DFT results

- hexagonal niobium diboride (NbB₂) in P6/mmm, No. 191, H bound to the B vacancy, H in 1-fold B coordination: r2SCAN meta-GGA (remark: the real crystal is probably full of vacancies, unlike this ideal one) minimum H-B distance 1.32 Å, distance from H to the nearest ideal B lattice site (vacant) 0.77 Å